amorphous HfO2 with 6.7 OH per nm², surface Hf atom (bonded to 6 O, and to O of the adsorbate; 3.2 Å below the adsorbate-free surface's top heavy atom) beside intact adsorbed SiMe3(OEt), coverage 0.84 per nm²
functional: r2SCAN ΔSCF on r2SCAN+rVV10 geometries
remark: its lab check passed, but had no case like this; one small patch, and a learned potential made the glass; its calibration, in a metal, may not carry over; less sure for a transition metal in a compound
core-level Hf 4f7/2 binding energy (from the vacuum level of the adsorbate-free surface, calibrated to one measured line): 20.85 eV